gaseous MoF3Cl3⁻, doublet, anion of: trichlorotrifluoromolybdenum
functional: ωB97X-D3(BJ)
Hirshfeld charge on the Mo atom: 0.76 e
least positive Hirshfeld charge on one F atom: -0.30 e
most positive Hirshfeld charge on one F atom: -0.24 e
Hirshfeld charge on each Cl atom: -0.32 e
Hirshfeld spin population on the Mo atom: 0.79
lowest Hirshfeld spin population on one F atom: -0.01

gaseous MoCp(NH2)2, name: diamido(cyclopentadienyl)molybdenum
functional: ωB97X-D3(BJ)
remark: a ground state's spin is unsure
Hirshfeld charge on the Mo atom: 0.53 e
Hirshfeld charge on the cyclopentadienyl ligand: -0.08 e
Hirshfeld charge on each amido ligand: -0.22 e
Hirshfeld spin population on the Mo atom: 2.43
Hirshfeld spin population on the cyclopentadienyl ligand: 0.23
Hirshfeld spin population on each amido ligand: 0.17

gaseous Mo(OMe)3⁻, triplet, anion of: trimethoxomolybdenum
functional: ωB97X-D3(BJ)
Hirshfeld charge on the Mo atom: 0.23 e
Hirshfeld charge on each methoxo ligand: -0.41 e
Hirshfeld spin population on the Mo atom: 1.79
Hirshfeld spin population on each methoxo ligand: 0.07

gaseous MoCl2I, name: dichloroiodomolybdenum
functional: ωB97X-D3(BJ)
Hirshfeld charge on the Mo atom: 0.49 e
Hirshfeld charge on each Cl atom: -0.18 e
Hirshfeld charge on the I atom: -0.12 e
Hirshfeld spin population on the Mo atom: 2.70
Hirshfeld spin population on each Cl atom: 0.10
Hirshfeld spin population on the I atom: 0.10

gaseous MoCp2Me2⁺, doublet, cation of: bis(cyclopentadienyl)dimethylmolybdenum
functional: ωB97X-D3(BJ)
Hirshfeld charge on the Mo atom: 0.62 e
Hirshfeld charge on each cyclopentadienyl ligand: 0.29 e
Hirshfeld charge on each methyl ligand: -0.10 e
Hirshfeld spin population on the Mo atom: 0.84
lowest Hirshfeld spin population on one cyclopentadienyl ligand: 0.04
highest Hirshfeld spin population on one cyclopentadienyl ligand: 0.05

gaseous MoO2(OMe)2⁺, doublet, cation of: dimethoxodioxomolybdenum
functional: ωB97X-D3(BJ)
Hirshfeld charge on the Mo atom: 1.15 e
least positive Hirshfeld charge on one lone O on the central Mo: -0.20 e
most positive Hirshfeld charge on one lone O on the central Mo: -0.11 e
Hirshfeld charge on each methoxo ligand: 0.08 e
Hirshfeld spin population on the Mo atom: -0.06
lowest Hirshfeld spin population on one lone O on the central Mo: 0.15

gaseous MoCl5(NMe3)⁻, triplet, anion of: pentachloro(trimethylamine)molybdenum
functional: ωB97X-D3(BJ)
Hirshfeld charge on the Mo atom: 0.55 e
least positive Hirshfeld charge on one Cl atom: -0.34 e
most positive Hirshfeld charge on one Cl atom: -0.30 e
Hirshfeld charge on the trimethylamine ligand: -0.02 e
Hirshfeld spin population on the Mo atom: 1.63
lowest Hirshfeld spin population on one Cl atom: 0.05

gaseous MoH(CO)3⁻, singlet, anion of: tricarbonylhydridomolybdenum
functional: ωB97X-D3(BJ)
Hirshfeld charge on the Mo atom: 0.20 e
Hirshfeld charge on the H atom: -0.29 e
Hirshfeld charge on each carbonyl ligand: -0.30 e

gaseous MoOBr3, name: tribromooxomolybdenum
functional: ωB97X-D3(BJ)
Hirshfeld charge on the Mo atom: 0.67 e
Hirshfeld charge on the O atom: -0.27 e
least positive Hirshfeld charge on one Br atom: -0.14 e
most positive Hirshfeld charge on one Br atom: -0.13 e
Hirshfeld spin population on the Mo atom: 0.76
Hirshfeld spin population on the O atom: -0.02

gaseous Mo(iPr)Cl5, name: pentachloro(isopropyl)molybdenum
functional: ωB97X-D3(BJ)
Hirshfeld charge on the Mo atom: 0.65 e
Hirshfeld charge on the isopropyl ligand: 0.13 e
least positive Hirshfeld charge on one Cl atom: -0.23 e
most positive Hirshfeld charge on one Cl atom: -0.10 e

gaseous MoF4(OH)⁺, singlet, cation of: tetrafluoro(hydroxo)molybdenum
functional: ωB97X-D3(BJ)
remark: a structure keeps a stray imaginary mode
Hirshfeld charge on the Mo atom: 1.33 e
Hirshfeld charge on each F atom: -0.12 e
Hirshfeld charge on the hydroxo ligand: 0.13 e

gaseous Mo(NtBu)2Me⁺, singlet, cation of: bis(tert-butylimido)(methyl)molybdenum
functional: ωB97X-D3(BJ)
Hirshfeld charge on the Mo atom: 0.95 e
Hirshfeld charge on each tert-butylimido ligand: 0.04 e
Hirshfeld charge on the methyl ligand: -0.03 e

gaseous Mo(NtBu)2Cl⁻, singlet, anion of: bis(tert-butylimido)chloromolybdenum
functional: ωB97X-D3(BJ)
Hirshfeld charge on the Mo atom: 0.31 e
Hirshfeld charge on each tert-butylimido ligand: -0.46 e
Hirshfeld charge on the Cl atom: -0.40 e

gaseous MoSCl⁻, quintet, anion of: chlorosulfidomolybdenum
functional: ωB97X-D3(BJ)
Hirshfeld charge on the Mo atom: 0.08 e
Hirshfeld charge on the S atom: -0.64 e
Hirshfeld charge on the Cl atom: -0.44 e
Hirshfeld spin population on the Mo atom: 3.79
Hirshfeld spin population on the S atom: 0.09
Hirshfeld spin population on the Cl atom: 0.12

gaseous Mo(NtBu)2(OH)2⁻, doublet, anion of: bis(tert-butylimido)dihydroxomolybdenum
functional: ωB97X-D3(BJ)
Hirshfeld charge on the Mo atom: 0.66 e
least positive Hirshfeld charge on one tert-butylimido ligand: -0.50 e
most positive Hirshfeld charge on one tert-butylimido ligand: -0.46 e
least positive Hirshfeld charge on one hydroxo ligand: -0.36 e
most positive Hirshfeld charge on one hydroxo ligand: -0.35 e
Hirshfeld spin population on the Mo atom: 0.86

gaseous Mo(NtBu)Br⁻, triplet, anion of: bromo(tert-butylimido)molybdenum
functional: ωB97X-D3(BJ)
Hirshfeld charge on the Mo atom: -0.06 e
Hirshfeld charge on the tert-butylimido ligand: -0.48 e
Hirshfeld charge on the Br atom: -0.46 e
Hirshfeld spin population on the Mo atom: 2.13
Hirshfeld spin population on the tert-butylimido ligand: -0.14
Hirshfeld spin population on the Br atom: 0.01

gaseous Mo(CO)(PMe3), name: carbonyl(trimethylphosphine)molybdenum
functional: ωB97X-D3(BJ)
Hirshfeld charge on the Mo atom: 0.20 e
Hirshfeld charge on the carbonyl ligand: -0.38 e
Hirshfeld charge on the trimethylphosphine ligand: 0.18 e
Hirshfeld spin population on the Mo atom: 1.99
Hirshfeld spin population on the carbonyl ligand: -0.12
Hirshfeld spin population on the trimethylphosphine ligand: 0.13

gaseous MoOBr2⁻, doublet, anion of: dibromooxomolybdenum
functional: ωB97X-D3(BJ)
Hirshfeld charge on the Mo atom: 0.20 e
Hirshfeld charge on the O atom: -0.41 e
Hirshfeld charge on each Br atom: -0.40 e
Hirshfeld spin population on the Mo atom: 0.92
Hirshfeld spin population on the O atom: -0.03
Hirshfeld spin population on each Br atom: 0.05

gaseous MoOS⁺, doublet, cation of: oxosulfidomolybdenum
functional: ωB97X-D3(BJ)
Hirshfeld charge on the Mo atom: 1.12 e
Hirshfeld charge on the O atom: -0.18 e
Hirshfeld charge on the S atom: 0.06 e
Hirshfeld spin population on the Mo atom: 1.08
Hirshfeld spin population on the O atom: -0.01
Hirshfeld spin population on the S atom: -0.07

gaseous MoBr(CO)3⁻, singlet, anion of: bromotricarbonylmolybdenum
functional: ωB97X-D3(BJ)
Hirshfeld charge on the Mo atom: 0.25 e
Hirshfeld charge on the Br atom: -0.40 e
Hirshfeld charge on each carbonyl ligand: -0.28 e

gaseous MoF4⁻, quartet, anion of: molybdenum tetrafluoride
functional: ωB97X-D3(BJ)
Hirshfeld charge on the Mo atom: 0.55 e
Hirshfeld charge on each F atom: -0.39 e
Hirshfeld spin population on the Mo atom: 2.71
Hirshfeld spin population on each F atom: 0.07

gaseous MoCl3Br2⁺, singlet, cation of: dibromotrichloromolybdenum
functional: ωB97X-D3(BJ)
remark: a ground state's spin is unsure
Hirshfeld charge on the Mo atom: 0.72 e
least positive Hirshfeld charge on one Cl atom: 0.00 e
most positive Hirshfeld charge on one Cl atom: 0.01 e
least positive Hirshfeld charge on one Br atom: 0.08 e
most positive Hirshfeld charge on one Br atom: 0.18 e

gaseous Mo(C2H4)(CO)4⁺, doublet, cation of: tetracarbonyl(ethylene)molybdenum
functional: ωB97X-D3(BJ)
Hirshfeld charge on the Mo atom: 0.48 e
Hirshfeld charge on the ethylene ligand: 0.16 e
least positive Hirshfeld charge on one carbonyl ligand: 0.07 e
most positive Hirshfeld charge on one carbonyl ligand: 0.15 e
Hirshfeld spin population on the Mo atom: 0.73
Hirshfeld spin population on the ethylene ligand: 0.02

gaseous MoH5⁻, triplet, anion of: molybdenum pentahydride
functional: ωB97X-D3(BJ)
Hirshfeld charge on the Mo atom: 0.09 e
least positive Hirshfeld charge on one H atom: -0.30 e
most positive Hirshfeld charge on one H atom: -0.18 e
Hirshfeld spin population on the Mo atom: 1.90
lowest Hirshfeld spin population on one H atom: 0.00
highest Hirshfeld spin population on one H atom: 0.03

gaseous MoO2ClBr⁺, doublet, cation of: bromochlorodioxomolybdenum
functional: ωB97X-D3(BJ)
Hirshfeld charge on the Mo atom: 0.97 e
least positive Hirshfeld charge on one O atom: -0.21 e
most positive Hirshfeld charge on one O atom: -0.20 e
Hirshfeld charge on the Cl atom: -0.02 e
Hirshfeld charge on the Br atom: 0.47 e
Hirshfeld spin population on the Mo atom: -0.02

gaseous Mo(NtBu)F, name: (tert-butylimido)fluoromolybdenum
functional: ωB97X-D3(BJ)
Hirshfeld charge on the Mo atom: 0.55 e
Hirshfeld charge on the tert-butylimido ligand: -0.20 e
Hirshfeld charge on the F atom: -0.35 e
Hirshfeld spin population on the Mo atom: 3.07
Hirshfeld spin population on the tert-butylimido ligand: -0.11
Hirshfeld spin population on the F atom: 0.04

gaseous Mo(MeCp)(CO)(NO)⁻, doublet, anion of: carbonyl(methylcyclopentadienyl)(nitrosyl)molybdenum
functional: ωB97X-D3(BJ)
Hirshfeld charge on the Mo atom: 0.27 e
Hirshfeld charge on the methylcyclopentadienyl ligand: -0.42 e
Hirshfeld charge on the carbonyl ligand: -0.35 e
Hirshfeld charge on the nitrosyl ligand: -0.50 e
Hirshfeld spin population on the Mo atom: 0.97
Hirshfeld spin population on the methylcyclopentadienyl ligand: 0.14

gaseous Mo(MeCp)⁺, triplet, cation of: (methylcyclopentadienyl)molybdenum
functional: ωB97X-D3(BJ)
Hirshfeld charge on the Mo atom: 0.76 e
Hirshfeld charge on the methylcyclopentadienyl ligand: 0.24 e
Hirshfeld spin population on the Mo atom: 1.85
Hirshfeld spin population on the methylcyclopentadienyl ligand: 0.15

gaseous MoHCl4⁻, triplet, anion of: tetrachlorohydridomolybdenum
functional: ωB97X-D3(BJ)
Hirshfeld charge on the Mo atom: 0.45 e
Hirshfeld charge on the H atom: -0.11 e
least positive Hirshfeld charge on one Cl atom: -0.40 e
most positive Hirshfeld charge on one Cl atom: -0.27 e
Hirshfeld spin population on the Mo atom: 1.66
Hirshfeld spin population on the H atom: -0.01

gaseous MoOBr3⁺, singlet, cation of: tribromooxomolybdenum
functional: ωB97X-D3(BJ)
Hirshfeld charge on the Mo atom: 0.80 e
Hirshfeld charge on the O atom: -0.17 e
Hirshfeld charge on each Br atom: 0.12 e

gaseous MoCp2(NH2)⁻, singlet, anion of: amidobis(cyclopentadienyl)molybdenum
functional: ωB97X-D3(BJ)
Hirshfeld charge on the Mo atom: 0.38 e
least positive Hirshfeld charge on one cyclopentadienyl ligand: -0.53 e
most positive Hirshfeld charge on one cyclopentadienyl ligand: -0.51 e
Hirshfeld charge on the amido ligand: -0.35 e

gaseous Mo(SiH3)F5⁻, doublet, anion of: pentafluoro(silyl)molybdenum
functional: ωB97X-D3(BJ)
Hirshfeld charge on the Mo atom: 0.74 e
Hirshfeld charge on the silyl ligand: -0.22 e
least positive Hirshfeld charge on one F atom: -0.33 e
most positive Hirshfeld charge on one F atom: -0.26 e
Hirshfeld spin population on the Mo atom: 0.83
Hirshfeld spin population on the silyl ligand: 0.00